| Crystal | Symmetry | Theory | Result | experiment |
|---|---|---|---|---|
| V$_{2}$Ru$_{3}$Te | I4/mmm | DFT (r2SCAN) | volumetric mass density 8.22 g cm⁻³; E$_{compound}$ − E$_{competing}$ phases 54 meV per atom; cohesive energy 5.38 eV per atom; DOS at the Fermi level 0.25 per eV per atom | - |
| cubic ZnO$_{2}$ | - | DFT (r2SCAN) | volumetric mass density 5.59 g cm⁻³; E$_{compound}$ − E$_{competing}$ phases 213 meV per atom; cohesive energy 3.27 eV per atom | density = 5.5 g/cm³ |
| CuTaO3 | R-3c | r2SCAN+rVV10 | volumetric mass density 8.90 g cm⁻³; E$_{compound}$ − E$_{competing}$ phases 76 meV per atom; cohesive energy 6.48 eV per atom | - |
| Fe$_{14}$CoAl | Cmmm | DFT (r2SCAN) | volumetric mass density 7.65 g cm⁻³; E$_{compound}$ − E$_{competing}$ phases 11 meV per atom; cohesive energy 4.68 eV per atom; DOS at the Fermi level 0.48 per eV per atom | - |
| Sr$_{3}$Ag$_{9}$S$_{8}$ | P$\bar{3}$m1 | DFT (r2SCAN) | volumetric mass density 5.69 g cm⁻³; E$_{compound}$ − E$_{competing}$ phases 48 meV per atom; cohesive energy 3.52 eV per atom; DOS at the Fermi level 0.53 per eV per atom | - |
| Rh2O3(II)-type Fe$_{2}$O$_{3}$ | Pbcn | r2SCAN+U | volumetric mass density 5.38 g cm⁻³; E$_{compound}$ − E$_{competing}$ phases 58 meV per atom | Fe2O3 (R-3c): density = 5.3 g/cm³ (native mineral) |
| Na3PtO4 | I4/m | DFT (r2SCAN) | volumetric mass density 5.12 g cm⁻³; cohesive energy 3.71 eV per atom | - |
| Ta$_{2}$NbRe$_{2}$ | I4/mmm | DFT (r2SCAN) | volumetric mass density 16.59 g cm⁻³; cohesive energy 7.89 eV per atom; DOS at the Fermi level 0.256 per eV per atom | - |